Computed values

When InPd₂Lu₂ (P4/mbm) is calculated with BLYP, the density of states N(E) averaged over approximately EF ± 0.4 eV is 0.564 states/eV per atom.